crystal, symmetry, case, functional, result
HgZnTe2, R3m, -, DFT (r2SCAN), a-axis length 4.479 Å; c-axis length 22.04 Å; mass per unit volume 6.780 g/cm³; mean nearest-neighbour (NN) spacing 2.700 Å
NiAs-type ScTe, P63/mmc, +2% uniaxial strain along [1-100], DFT (r2SCAN), density of states within about 0.2 eV of the Fermi energy 0.789 states/eV per atom; strain energy Es 2.236 meV per atom; stress along the uniaxial loading direction (positive for tension) 1.134 GPa